Q: What does DFT-PBEsol give for Sn3Ge6Si (space group R3m)?
A: The E_f is 0.06 eV atom⁻¹.

Q: What does PBEsol+DMFT give for RhKTe2 (space group P-3m1)?
A: The calculated VBM–CBM gap is 0.55 eV.

Q: What does DFT (r2SCAN) give for AuCo2Zr2 (space group Immm)?
A: The magnetic moment is 0.15 μB/atom.

Q: What does hybrid DFT (HSE06) give for B2 HfCo?
A: The N(E) within ~0.4 eV of E_F is 0.281 states/eV per atom, the spin polarization near E_F is 63.26 % and the largest atomic spin magnetic moment is 1.696 μ_B.

Task: estimate the DFT (r2SCAN) result for HfCdNa2Se2Te2 (space group Fmm2).
Answer: E_f -1.01 eV atom⁻¹

Task: estimate the GLLB-SC result for CuRb2Cs3Sb2 (space group R-3m) ([0001], [11-20] shear strain component = +3%).
Answer: calculated smallest valence-to-conduction band gap at the same k-point 3.010 eV

Q: What does DFT (r2SCAN) give for Na3NbSe4 (space group I-43m)?
A: The calculated smallest valence-to-conduction band gap at the same k-point is 1.577 eV.

Task: estimate the hybrid DFT (HSE06) result for MgCd2STe2 (space group Imm2).
Answer: calculated VBM–CBM gap 1.76 eV

Q: What does r2SCAN+D4 give for Cd3Mg2S5 (space group R3m) (at p = 2 GPa)?
A: The orientationally averaged electronic relative permittivity ε_r,∞ is 4.709, the orientationally averaged refractive index in the long-wavelength limit is 2.170 and the extraordinary minus ordinary refractive index is -0.011.

Q: What does DFT (r2SCAN) give for Mg2BaSb2 (space group C2/c)?
A: The total energy with respect to the I4/mmm structure is 53.06 meV atom⁻¹.

Q: What does HSE06+D3(BJ) give for Sn3ZrS7Se (space group P3m1)?
A: The softest optical mode frequency at q = 0 (negative if unstable) is 22.37 cm^-1.

Task: estimate the DFT-PBEsol result for PbRh5 (space group R32).
Answer: N(E) within ~0.2 eV of E_F 1.678 states/eV per atom, Hill shear modulus 65.74 GPa, Young's modulus E in the Hill approximation 180.4 GPa, elastic modulus C11 337.1 GPa, elastic modulus C12 183.9 GPa and elastic modulus C13 173.9 GPa

Q: What does DFT-PBEsol give for Al2Te2S (space group P1)?
A: The Hill shear modulus is 18.63 GPa, the Young's modulus E in the Hill approximation is 46.68 GPa, the highest Gamma-point phonon wavenumber of the calculated cell is 378.5 cm^-1, the formation energy referenced to the Cc phases of Al2Te3 and Al2S3 is 36.45 meV atom⁻¹, the ν_VRH is 0.253 and the longitudinal wave velocity of the polycrystalline aggregate is 3.693 km/s.

Task: estimate the r2SCAN+rVV10 result for MoBr6 (space group R-3) (at 2 GPa) (remark: without LO-TO splitting).
Answer: ω_max(Γ) 241 cm^-1

Q: What does TM give for rock-salt InN (space group Fm-3m) (+1% strain along the [111] axis, no transverse cell relaxation)?
A: The calculated VBM–CBM gap is 0.00 eV.
As measured, unstrained InN (P63mc) has a band gap of 0.69 eV.

Task: estimate the r2SCAN+D4 result for Zn2CdMg2S5 (space group I-4m2).
Answer: conduction-band effective mass 0.23 m_e